According to DFT-LDA, BaSrB2O5 (space group P1) (remark: doubtful: it includes the strain energy of another functional's geometry) has an energy of formation of -3.1 eV/atom.

At the OFR2 level, LaYGaZn (space group F-43m) (lattice fixed to that of LaYGaAl) shows a density of states within about 0.2 eV of the Fermi level of 0.820 states/eV per atom and a mean Fermi velocity of 2.983 10⁵ m/s.

At the DFT (PBEsol) level, Mg3Zn4O7 (space group R3m) (+1% biaxial strain in the (0001) plane) (remark: without LO-TO splitting) shows a top optical phonon of 636 cm-1.

According to SevenNet-0 (machine-learned potential), CsRbAu2F8 (space group Imm2) has a volume of 20 Å³/atom.

According to vdW-DF-cx, TaGe (space group P213) has a density of states within about 0.2 eV of the Fermi level of 0.325 states/eV per atom.

At the HSE06 hybrid DFT level, BaW2Se6 (space group C2/m) shows a density of 6.316 g/cm³, a mean distance to the nearest neighbour of 2.538 Å, a lattice constant a of 6.199 Å, a lattice constant b of 11.11 Å, a lattice constant c of 7.635 Å and a β of the conventional cell of 101.8 °.

At the HSE06 hybrid DFT level, LiZnSH (space group R-3m) shows an energy of formation of -0.7 eV/atom.

At the SCAN+rVV10 level, C2ClNO (space group P-1) (at 1.5 GPa) shows a volume of 15 Å³/atom.